First-principles data

| Crystal | Space group | Case | expt. | Theory | Remark | Result |
|---|---|---|---|---|---|---|
| AlMoGe | #153 | antimony incorporated on the germanium sublattice, on 1 of 9 sublattice sites | - | revTPSS | - | average DOS within approximately ±0.4 eV of the Fermi level 0.483 states/eV per atom |
| trigonal Se | #154 | substitutional phosphorus dopant, on 1 of 27 sublattice sites | - | PBE+D3(BJ) | - | unit-cell parameter a 4.071 Å; c 5.059 Å; mean dopant-site bond length (CN = 2) 2.318 Å; change in average atomic volume -3.110 % |
| ZnGaInO4 | #160 | (11-20) face, 5.0 Å thick film | - | PBEsol | - | ⟨d_NN⟩ 1.936 Å; film thickness measured between the outermost atomic centers 3.550 Å; minimum interatomic distance 1.839 Å |
| anti-rutile Ti2N | - | (100) face, 7.4 Å thick film | - | PBE | doubtful: it includes the strain energy of another functional's geometry | surface energy 2.69 J m⁻² |
| Zr4CAs4 | I4/mmm | (100) surface, 9.3 Å film | - | PBE | doubtful: it includes the strain energy of another functional's geometry | surface energy 0.52 J m⁻² |
| ordered Ga0.5Al0.5N | #8 | neutral copper interstitial defect, 36-site supercell, all Δμ = 0 relative to the elemental phases | - | PET-OMat-S (machine-learned potential) | - | defect formation energy 5.07 eV |
| Ga5InAs6 | #8 | (010) face, 18.2 Å thick film | - | PBE0@PBE | - | E_vac − E_VBM 5.58 eV |
| ZrVC2 | P4/mmm | P substituting for C (next to 4 V and 2 Zr), 1 in 16 | - | LDA | - | average DOS within approximately ±0.4 eV of the Fermi level 0.416 states/eV per atom |
| CsBaI3 | Pnma | (001) surface, 10.1 Å film | - | r²SCAN | - | ⟨d_NN⟩ 3.527 Å; film thickness measured between the outermost atomic centers 8.515 Å; minimum interatomic distance 3.389 Å |
| Cd | #139 | (001) face, 4.3 Å thick film | Cd (phase not stated): mean surface energy 0.67 J/m² (573 K) | WC | doubtful: it includes the strain energy of another functional's geometry | surface energy 0.83 J m⁻² |
| Pd2ThH2 | #191 | (11-20) face, 6.9 Å thick film | - | r²SCAN | - | E_vac − E_F 3.65 eV |
| Ni2MnGe2 | #63 | (001) face, 4.8 Å thick film | - | PBE | doubtful | average DOS within approximately ±0.2 eV of the Fermi level 1.391 states/eV per atom |